{"compound": "InHg2AgSe4", "space_group": "I-42m", "method": "mBEEF", "formation energy from the elements [eV per atom]": -0.34}
{"compound": "Ca2PbI6", "space_group": "P-31m", "method": "vdW-DF3-opt1", "me* [m0]": 0.92}
{"compound": "Zn2Ag8SrBa", "space_group": "P-6m2", "method": "DFT-r2SCAN", "calculated band gap [eV]": 0.00}
{"compound": "Co3FeY2Si4", "space_group": "P-4m2", "system": "Rh_Co (site 2 of 3), 1 in 12", "method": "SevenNet-l3i5 (machine-learned potential)", "energy of substitution [eV]": -0.58}